First-principles data

NiMnSc$_{6}$ (space group No. 38)
functional: r2SCAN
energy of formation: -0.1 eV per atom

ZrMnFe (space group Cmcm)
functional: r2SCAN
energy of formation: -0.1 eV per atom

ZrSi2N4 (space group P-3m1)
functional: r2SCAN
energy of formation: -1.2 eV per atom

ZnCuSrF$_{7}$ (space group No. 131)
functional: r2SCAN
energy of formation: -2.6 eV per atom

Sc$_{2}$PdO$_{4}$ (space group No. 60)
functional: r2SCAN
energy of formation: -2.8 eV per atom

ReSi$_{3}$ (space group No. 70), spin-paired calculation
functional: r2SCAN
energy of formation: -0.1 eV per atom

CaIn3Ge4 (space group P-3m1)
functional: r2SCAN
energy of formation: -0.2 eV per atom

Nb2MoO6 (space group P63/mcm)
functional: r2SCAN
energy of formation: -2.3 eV per atom

dicobalt phosphide (Co$_{2}$P) (space group No. 225)
functional: r2SCAN
energy of formation: -0.5 eV per atom
measured: Co2P (Pnma): formation enthalpy = -188 kJ/mol, or -0.6495 eV/atom (298 K)

OsYO$_{4}$ (space group No. 14)
functional: r2SCAN
energy of formation: -2.3 eV per atom

Ti2Ga2N (space group Cm)
functional: r2SCAN
energy of formation: -1.0 eV per atom

La$_{2}$Sr$_{3}$Sb$_{4}$ (space group No. 146)
functional: r2SCAN
energy of formation: -1.3 eV per atom

Nb$_{2}$Sn$_{2}$O$_{5}$ (space group No. 12)
functional: r2SCAN+rVV10
energy of formation: -2.2 eV per atom

Ta$_{2}$CN (space group No. 141)
functional: r2SCAN
energy of formation: -0.9 eV per atom

GaLaO$_{2}$ (space group No. 62)
functional: r2SCAN
energy of formation: -2.7 eV per atom

Ge$_{2}$NbO$_{6}$ (space group No. 14)
functional: r2SCAN
energy of formation: -2.1 eV per atom

Mg$_{5}$CBi$_{2}$ (space group No. 119)
functional: r2SCAN+rVV10
energy of formation: -0.1 eV per atom

Pd2TiO4 (space group P2/m)
functional: HSEsol
energy of formation: -1.7 eV per atom

Cu$_{8}$GeSi$_{3}$O$_{16}$ (space group No. 115)
functional: r2SCAN+U
energy of formation: -1.6 eV per atom

TiAlS$_{3}$ (space group No. 155)
functional: r2SCAN+rVV10
energy of formation: -1.4 eV per atom

TiCeGe$_{2}$ (space group No. 123)
functional: r2SCAN
energy of formation: -0.6 eV per atom

C15 Ni$_{2}$Ca
functional: r2SCAN
energy of formation: -0.1 eV per atom

Hg$_{2}$Tl$_{2}$Te$_{3}$ (space group No. 166)
functional: r2SCAN
energy of formation: -0.2 eV per atom

Al$_{8}$MnSc (space group No. 38)
functional: r2SCAN
energy of formation: -0.2 eV per atom